Computed values

Within revPBE, GaAuMo2 in P4/mmm is found to have a N(E) within ~0.2 eV of EF of 0.653 states/eV per atom and a mean magnitude of the group velocity on the Fermi surface of 3.923 10⁵ m/s. Ga5PtW2 in P4/mmm was studied in PBEsol, where its N(E) within ~0.2 eV of EF equals 0.540 states/eV per atom. Within PBEsol, CsCl-type GaCo is found to have a N(E) within ~0.2 eV of EF of 0.614 states/eV per atom and a mean magnitude of the group velocity on the Fermi surface of 2.577 10⁵ m/s. Co3NiSi4 in R3 (at 12 GPa) was studied in r2SCAN, where its N(E) within ~0.2 eV of EF equals 0.370 states/eV per atom. VTi4CN4 in R3m was studied in AM05, where its N(E) within ~0.2 eV of EF equals 0.457 states/eV per atom. Within r2SCAN, Ba2NbPbO6 in Amm2 (remark: doubtful) is found to have a N(E) within ~0.2 eV of EF of 0.053 states/eV per atom. hexagonal tungsten carbide was studied in PBE, where its N(E) within ~0.2 eV of EF equals 0.144 states/eV per atom, its direction-averaged Drude plasma frequency equals 3.134 eV, its in-plane Drude plasma frequency equals 3.153 eV, its intraband plasma energy for polarisation parallel to the c axis equals 3.095 eV, its orientation-averaged ρλ product equals 26.69 10⁻¹⁶ Ω m² and its basal-plane ρλ equals 25.41 10⁻¹⁶ Ω m². Within WC, AlVB4 in Pmmm (in the unit cell of TaAlB4) is found to have a N(E) within ~0.2 eV of EF of 0.384 states/eV per atom. Cu3MoTi2 in P3m1 (15 GPa) was studied in PBE, where its N(E) within ~0.2 eV of EF equals 0.916 states/eV per atom. ReVS2Te2 in P-6m2 (ε_biax = +3% in the (0001) plane) was studied in LDA, where its N(E) within ~0.2 eV of EF equals 0.602 states/eV per atom. Sn3Ge2Si in Cm was studied in PBEsol, where its N(E) within ~0.2 eV of EF equals 0.064 states/eV per atom. Within WC, HfZrC2 in P4/mmm (on the lattice of HfTiC2) is found to have a N(E) within ~0.2 eV of EF of 0.139 states/eV per atom.